Computed values

* alpha-quartz GeO2 [P3121]: HSEsol calculated minimum direct band gap 4.907 eV; vs lab value: band gap = 6.6 eV (hexagonal, quartz type)
* ordered Hf0.75Ti0.25O2 [I-42m, no. 121], neutral Hf vacancy defect (8-fold site), 24-atom cell, chemical potentials of the pure elements: DFT-r2SCAN (remark: doubtful: it includes the strain energy of another functional's geometry) E_form 17.6 eV
* β-cristobalite SiO2 [I-42d], (110) surface, 10.7 Å film: revPBE+D3(BJ) electron affinity (EA) 4.2 eV; vs lab value: SiO2 (phase not stated): electron affinity = 0.9 eV
* NbTaTi2C4 [R3m, no. 160], neutral Nb on the Ti site (site 2 of 2), 32-atom cell, chemical potentials of the pure elements: rev-vdW-DF2 (remark: doubtful: it includes the strain energy of another functional's geometry) E_form 0.6 eV